Compound	System	Theory	Remark	Specific resistance added to the clean boundary's [fΩ m²]	Specific resistance [fΩ m²]	Mean electron reflection probability [%]	Landauer conductance per area [×10¹⁵ S/m²]
N at the Σ5 (210)[001] symmetric tilt grain boundary in bcc W	interstitial, 1.11 solute atoms per nm²	LAK + Landauer transport	the same calculation in r2SCAN missed its lab check on pure metals' clean boundaries; the functionals differ widely on the added resistance; may not be converged	0.070	1.66	55.3	0.3337
Ag at the Σ13 (431)[-111] symmetric tilt grain boundary in fcc Cu	substituting for Cu, 3.07 solute atoms per nm²	LAK + Landauer transport	the same calculation in r2SCAN missed its lab check on pure metals' clean boundaries; may not be converged	0.028	0.175	16.8	0.9608